Calculated properties

Compound, Space group, Theory, Reflectivity at 450 nm [%], Reflectivity at 550 nm [%], Reflectivity at 633 nm [%], Reflectivity at 650 nm [%]
Sc4AsSeS2, "P2/m, monoclinic", r2SCAN meta-GGA, 23, 20, 27, 30